DFT results

Q: What does rev-vdW-DF2//r²SCAN+rVV10 give for the etch step (*Si)2(*SiBr)SiBr + HF(g) → (*Si)2(*SiBr)SiF + HBr(g) (HF replacing Br) on Si(100)-(2×1), with one Br on each dimer atom (1.18 nm² cell) (remark: r2SCAN+rVV10 missed its lab check on barriers)?
A: The Ea (from the adsorbed state) is 1.01 eV, the E(TS) − E(separated reactants) is 0.83 eV, the reverse activation energy relative to the adsorbed products is 1.13 eV and the overall reaction barrier, taken as the greatest climb from any state to a later one on the energy profile including desorption is 1.01 eV.

Q: What does scalar-relativistic PBE0 give for an isolated pair of neutral He and La atoms (lowest electronic state found, relative to the separate atoms) (remark: not checked against measurements)?
A: The interaction energy ΔE_int at 1.4 Å is 6.697 eV, the interaction energy ΔE_int at 1.5 Å is 4.573 eV, the interaction energy ΔE_int at 1.6 Å is 3.085 eV, the interaction energy ΔE_int at 1.8 Å is 1.369 eV, the interaction energy ΔE_int at 2 Å is 0.617 eV and the interaction energy ΔE_int at 2.2 Å is 0.319 eV.

Q: What does r²SCAN+rVV10 give for monoclinic (P21/c) ZrO2 with Sc on 3.12% of the cation sites and Nb on 3.12% of the cation sites (stress-free, one quasi-random Zr30ScNbO64 cell)?
A: The β angle is 99.1 ° and the V per cation is 34.88 Å^3.

Q: What does LAK + Boltzmann transport with a constant mean free path give for NbPt3 [Pmmn] (r2SCAN structure, axes a < c < b) (remark: the same calculation in r2SCAN missed its lab check; so anisotropic that a polycrystal's value can lie far from the mean)?
A: The Hall carrier concentration nH at 295 K (from the magnitude of the mean RH) is 2.14 ×10²² cm⁻³ and the Hall-effect mobility at 295 K per nm of carrier mean free path is 1.92 cm²/Vs.

Q: What does B3LYP-D4/C-PCM with no outer waters give for the monocation [In(C2H3O2)2(H2O)4]⁺ in water solution (octahedral, singlet, ligand bound by 2 carboxyl O; ligand, in any protonation state: acetate)?
A: The largest harmonic wavenumber is 3801 1/cm.

Task: estimate the r2SCAN result for an O atom (bonded to 2 In and 1 Zn; 3.09 Å from the defect) at an O vacancy (charge +2; the missing O was bonded to 3 In and 1 Zn; nearest metals In at 2.2 Å, In at 2.4 Å, In at 2.8 Å, In at 3.3 Å and Zn at 3.5 Å) in low-density amorphous structure of InGaZnO4 at 5.53 grams per cubic centimetre (remark: not checked against measurements; a learned potential made the glass; includes a lasting rearrangement of the glass; without the cell's charged background, about 0.2 eV higher per unit of positive charge; with the core hole its sign may differ).
Answer: initial-state O 1s core-level binding energy shift relative to the O average in the defect-free film -0.02 eV and initial-state chemical shift of the O 1s XPS binding energy from the same atom's defect-free value 0.17 eV

Task: estimate the rev-vdW-DF2//r²SCAN+rVV10 result for the reaction O-SiH3* + H2O + H2O → O-SiH2(OH)* + H2 + H2O (co-reactant's ligand exchange; following O-H* + SiH3(NiPr2) → O-SiH3* + HNiPr2; the grafted Si is bonded to one O of the surface) on α-cristobalite SiO2(101) with 4.9 single silanols per nm² (1.63 nm² cell) (remark: r2SCAN+rVV10 missed its lab check on barriers; a higher saddle may lie on the way).
Answer: Ea from the adsorbed state 1.27 eV, apparent activation energy (TS relative to the separated reactants) -0.03 eV and reverse activation energy from the adsorbed products 1.64 eV

Task: estimate the r²SCAN-D4//ωB97X-D3(BJ) result for electron-impact ion-pair formation from gas-phase Ru(C6H6)2 producing Ru(C6H6)⁻ and C6H6⁺ (remark: not checked against measurements).
Answer: thermodynamic threshold (T = 0 K) 10.41 eV

Q: What does ωB97X-D3(BJ) give for gaseous SiF(NH3)⁺ (singlet, cation of: amminefluorosilicon)?
A: The Si Hirshfeld charge is 0.66 e, the F Hirshfeld charge is -0.14 e and the ammine ligand charge (Hirshfeld) is 0.49 e.

Q: What does HSE06-D3//r²SCAN+rVV10 give for SiMe3(NHSiMe3) adsorbed on bare monoclinic ZrO2(-111) (coverage 0.75 per nm², intact) (remark: not checked against measurements; at best metastable, as a reacted form is lower in r2SCAN+rVV10)?
A: The adsorption energy (negative if bound) is -1.66 eV.

Q: What does PBEsol give for a Re dopant on a Mo site in C11b MoSi2 (remark: not checked against measurements)?
A: The ΔEf at a hydrostatic volume change ΔV/V0 = -1.5% is -29 meV, the ΔEf at a hydrostatic volume change ΔV/V0 = +1.5% is 29 meV, the E_f(ε) − E_f(0) for biaxial strain ε = -2% in the (001) plane is 7 meV, the E_f(ε) − E_f(0) for biaxial strain ε = +2% in the (001) plane is -6 meV, the ΔE^f (σ ∥ [100], ε = -1%) is -2 meV and the ΔE^f (σ ∥ [100], ε = +1%) is -4 meV.

Task: estimate the r²SCAN+rVV10 result for the reaction PhPO3H2 → C6H6O3P* + H* (by C-H scission; PhPO3H2 = phenylphosphonic acid) on bare Cu(111) (0.88 nm² cell) (remark: not checked against measurements).
Answer: ΔE_rxn (separated reactants → adsorbed products) -0.59 eV

Task: estimate the transition-state theory on rev-vdW-DF2//r²SCAN+rVV10 (no better than guessing on published processes) result for the initial uptake of tricarbonyl(trimethylenemethane)ruthenium with no inhibitor on clean Ru(0001) vs. amorphous InGaZnO4 with 6.9 OH/nm² (precursor at 10 Pa) (remark: this method missed its lab check on sticking probabilities; first steps on ideal surfaces, not a film's selectivity; one patch of a glass that a learned potential made; the limits are for a further step that takes 1 s or no time; the slab has a lower form; this approach missed its lab check on selectivity; uptake on InGaZnO4 may be too low; uptake on Ru(0001) may be too high).
Answer: lower estimate of log10 of the relative uptake rate, Ru(0001) vs. InGaZnO4, at T = 150 °C 10.3, lower estimate of log10 of the relative uptake rate, Ru(0001) vs. InGaZnO4, at T = 250 °C 9.3, lower estimate of log10 of the relative uptake rate, Ru(0001) vs. InGaZnO4, at T = 350 °C 8.5, log10(uptake rate on Ru(0001) / uptake rate on InGaZnO4) at 150 °C, upper limit 12.3, log10(uptake rate on Ru(0001) / uptake rate on InGaZnO4) at 250 °C, upper limit 13.4 and log10(uptake rate on Ru(0001) / uptake rate on InGaZnO4) at 350 °C, upper limit 12.6

Q: What does PBEsol ΔSCF on r²SCAN+rVV10 geometries give for an N atom (in C8H25HfN4; bonded to 2 C and Hf, and to Hf of the surface) of reacted Hf(NMe2)4 (turned into C8H25HfN4 (with H from the slab, on Hf and O)) on amorphous HfO2 with 6.7 OH per nm² (coverage 0.84 per nm²) (remark: not checked against measurements; one small patch, and a learned potential made the glass; other products may be lower)?
A: The N 1s core-level shift with respect to N bound to 2 C and Hf in gas-phase Hf(NMe2)4 is -0.59 eV.

Q: What does r²SCAN+SOC give for Ba2Mg17 [R-3m] (r2SCAN structure)?
A: The ρ₀λ product along a (constant mean free path approximation) is 23.4 ×10⁻¹⁶ Ω m², the ρ₀λ product along c (constant mean free path approximation) is 19.3 ×10⁻¹⁶ Ω m² and the ρ·λ (constant-MFP model, with ρ taken as 3/Tr σ) is 21.9 ×10⁻¹⁶ Ω m².

Q: What does HSE06//r²SCAN+rVV10 give for the Si0.5Ge0.5(100)-(2×1) surface with one H on each dimer atom, after F has replaced 0.8 H per nm² (1.23 nm² cell) (remark: one random arrangement of the alloy; r2SCAN+rVV10 missed its lab check on level shifts)?
A: The energy of the highest occupied electronic state in the slab's upper half, with the vacuum level at zero is -5.43 eV and the E_CBM − E_vac for the slab's top half is -3.62 eV.

Q: What does PBE0-D3(BJ)//ωB97X-D3(BJ) give for gaseous HBr (name: hydrogen bromide)?
A: The first vertical ionization energy is 11.52 eV.

Q: What does ωB97M-V//ωB97X-D3(BJ) give for the gas-phase dissociative ionization e⁻ + ZnEt(OH) → Zn(OH) + C2H5⁺ + 2 e⁻ (remark: not checked against measurements)?
A: The thermodynamic threshold (T = 0 K) is 10.98 eV.

Q: What does r²SCAN + T-matrix and Boltzmann transport give for the Mo interstitial in 4H-SiC (4H polytype, neutral, 1e20 defects/cm³) (remark: this method missed its lab check)?
A: The average phonon-defect scattering rate at 2 THz due to force-constant changes only is 0.18 ns⁻¹, the average phonon-defect scattering rate at 3 THz due to force-constant changes only is 1.0 ns⁻¹, the average phonon-defect scattering rate at 4 THz due to force-constant changes only is 3.7 ns⁻¹, the average phonon-defect scattering rate at 6 THz due to force-constant changes only is 41 ns⁻¹, the average phonon-defect scattering rate at 8 THz due to force-constant changes only is 160 ns⁻¹ and the average phonon-defect scattering rate at 12 THz due to force-constant changes only is 190 ns⁻¹.

Task: estimate the binary-encounter-Bethe (BEB) theory on Hartree-Fock orbitals with an ωB97M-V threshold result for gaseous PPhCl2 (name: dichloro(phenyl)phosphine) (remark: not checked against measurements).
Answer: total electron-impact ionization cross section at 70 eV 21.1 Å², total electron-impact ionization cross section at 100 eV 20.4 Å², total electron-impact ionization cross section at 200 eV 16.0 Å², total electron-impact ionization cross section at 500 eV 9.25 Å² and total electron-impact ionization cross section at 1000 eV 5.58 Å²

Q: What does CCSD(T)//ωB97X-D3(BJ) give for the removal of one hydrogen atom from an isolated CH2Br2 molecule to leave CHBr2 (remark: not checked against measurements)?
A: The bond strength (BDE, 0 K) is 4.12 eV.

Task: estimate the r2SCAN result for non-defect O atom near the interface of a-In3GaZn2O8 with an a-HfO2 overlayer (2.8 Å into the amorphous In3GaZn2O8 from interface 2, total charge +1, reaction: O-H → H on another O, sought towards the channel's middle) (remark: one path at one site in one model; an end point may not be fully relaxed; the start is hardly a minimum; the products have a lower arrangement; not checked against measurements).
Answer: energy of reaction (final minus initial state) -0.43 eV

Task: estimate the a mean-field microkinetic model on optB88-vdW//rev-vdW-DF2 (worse than guessing on published processes) result for thermal ALD of Ru on Ru(0001) using RuH2(PF3)4 and CH3CH(CH3)OH (doses: 10 Pa for 2 s then 100 Pa for 10 s, with 5 s purges) (remark: this model missed its lab check; unlimited, CVD-like growth from an endless supply of gas, with solid C favoured; not yet steady).
Answer: net Ru deposition per ALD cycle at 400 °C 0.34 atoms/nm²

Task: estimate the CCSD(T)//PBE0-D3(BJ) result for the gas-phase reaction SiMeF3 → SiMeF2 + F.
Answer: BDE at 298 K 689.4 kJ mol⁻¹

Q: What does PBE0-D3(BJ)//ωB97X-D3(BJ) give for the MoHBr3···AlH2Br product complex formed by gas-phase ligand exchange between MoBr4 and AlH3 (triplet) (remark: not checked against measurements)?
A: The enthalpy change from the free reactants at 298 K is -159.5 kJ mol⁻¹.

Q: What does r2SCAN give for tetragonal (P42/nmc) HfO2 with Ce on 6.25% of the cation sites (clamped to the polar phase's (111) plane at -2% biaxial strain, in its own lowest orientation, one quasi-random Hf30Ce2O64 cell) (remark: the same calculation in r2SCAN+rVV10 missed its lab check; the tetragonal cell is distorted, and is tetragonal only on average)?
A: The tr(ε^S)/3 (static, relative) is 25.4, the static εzz at fixed strain, z along the film normal and the fourfold axis at about 55° to z is 21.9, the smallest eigenvalue of the static εr tensor at zero strain change is 16.4, the ε2^S (static, ε1^S ≤ ε2^S ≤ ε3^S, principal values) is 26.2 and the greatest principal value of the static relative permittivity tensor at zero strain change is 33.5.

Task: estimate the optB88-vdW//rev-vdW-DF2 result for adsorbed AlI on Al/Rh-terminated RhAl(110) (remark: the same calculation in rev-vdW-DF2 missed its lab check).
Answer: adsorption energy E_ads (negative = bound) -3.04 eV and reaction energy of formation from solid aluminum, gaseous HI and gaseous H2 -2.72 eV

Task: estimate the ωB97M-V/SMD//B3LYP-D4 result for Si–Ge bond cleavage in SiH2F-GeH3 (a cluster model of SiGe) by F⁻ in aqueous solution (3 further explicit waters, etchant at 1 mol/L, associative path) (remark: this method missed its lab check; no saddle was found, so a constrained structure stands in for it; in ωB97M-V/SMD it lies below a neighboring minimum, so is no barrier from that side).
Answer: activation free energy from the separated reactants to the first transition state (Si–F bond formation) at 25 °C 30.1 kJ mol⁻¹

Q: What does RPBE ΔSCF on r²SCAN+rVV10 geometries give for a Hf atom (in C11H13Hf; bonded to 11 C, and to 2 O of the surface) of reacted HfCp2Me2 (split into C11H13Hf (on O) and CH3 (on Mo)) on Mo(110) surface with a 1/2 ML (2×1) oxygen overlayer in threefold sites (coverage 0.89 per nm²) (remark: not checked against measurements; other products may be lower; less sure for a transition metal in a compound)?
A: The core-level Hf 4f7/2 binding-energy shift (relative to Hf bonded to 12 C in gaseous HfCp2Me2, after adding the adsorbate-free surface's work function) is 0.09 eV.

Task: estimate the HSE06 ΔSCF result for an Al atom (bonded to 5 O at 1.86 to 1.96 Å; 2.5 Å into the amorphous Al2O3 from the interface) in a stack of non-crystalline Al2O3 on the (-201) plane of beta-phase Ga2O3 (remark: atoms' shifts narrowly missed their lab check; one small model of the interface; the glass has partly ordered; the frozen core made Al's shifts 12% off in test molecules).
Answer: ΔBE(Al 2p) vs. the amorphous Al2O3 interior mean 0.48 eV

Task: estimate the LAK on r²SCAN geometries result for a Zn atom (neighbours O at 1.93, 1.96, 1.96 and 2.06 Å; nearest metal Zn at 2.63 Å; 2.61 Å from the defect) at interstitial H (charge +1; as a hydroxyl; nearest metals Zn at 2.4 Å, Zn at 2.5 Å, Zn at 2.6 Å, In at 2.7 Å and Zn at 2.8 Å) in amorphous indium zinc oxide with an atomic In:Zn ratio of 1:3 (remark: such values missed their lab check; a learned potential made the glass; includes a lasting rearrangement of the glass).
Answer: ⁶⁷Zn quadrupolar coupling constant C_Q 26.0 MHz and asymmetry parameter of the nuclear quadrupole interaction 0.59

Task: estimate the PBEsol result for a 4-atom Pt cluster on bare β-Mo2N(001) (lowest heaped or upright form).
Answer: shortest Pt-Pt internuclear distance in the cluster 2.53 Å, shortest distance to a surface N atom 2.03 Å, sum of the Bader charges of the cluster atoms -1.21 e, cluster net spin magnetic moment from Hirshfeld analysis 0.0 μ_B and cluster–support adhesion energy, E_adh (gas-phase cluster fixed in the adsorbed geometry as reference, positive for binding) 11.16 eV